First-principles data

optB88-vdW run on niobium metal (P6₃/mmc, no. 194), substitutional molybdenum (Mo_Nb) (16-fold site), 1 out of 36 finished: electronic DOS in a window of about ±0.4 eV centered on the Fermi energy = 0.880 states/eV per atom